Simulation summary

LDA gives o-HfO2 (Pca2₁, polar) (polar-phase (111) in-plane lattice, ε_∥ = -3%, this phase in its lowest-energy epitaxial orientation) (remark: not checked against measurements) a ΔE relative to the polar Pca2_1 film of -0.8 meV per formula unit.